As measured, PtSi (Pnma) has a work function of 5.4 eV (approximate mid-value of reported values). According to rev-vdW-DF2, orthorhombic platinum silicide(001) surface (8.9 Å film) has a work function Φ of 4.90 eV. At the DFT (PBEsol) level, the (100) surface of tantalum vanadium nitride (TaVN$_2$) in Imm2 (8.5 Å film) shows a work function Φ of 4.33 eV. According to DFT-LDA, the (10$\bar{1}$0) surface of scandium ruthenium germanide (ScRuGe) in P$\bar{6}$2m (17.8 Å film) has a work function Φ of 4.18 eV. At the optB86b-vdW level, the (110) surface of Mn$_2$Fe$_2$Co intermetallic in C2/m (11.1 Å film) shows a work function Φ of 4.57 eV. As measured, VO2 (P21/c) has a work function of 4.81 eV. According to DFT (PBEsol), rutile vanadium dioxide(001) surface (4.2 Å film) has a work function Φ of 4.78 eV. According to WC, a (101) film of mercury (about 12 Å thick, with Cd for the outermost Hg) has a work function Φ of 4.25 eV. At the DFT (PBEsol) level, the (001) surface of FeGa3 in P42/mnm (9.7 Å film) (remark: doubtful) shows a work function Φ of 4.53 eV. According to DFT (PBE), W$_2$MoSi$_4$Ge$_2$(001) surface in C2 (20.1 Å film) has a work function Φ of 4.38 eV.